Calculated properties

La6Ge2Se3S in C2; DFT-LDA (remark: doubtful: it includes the strain energy of another functional's geometry); enthalpy of formation -1.70 eV per atom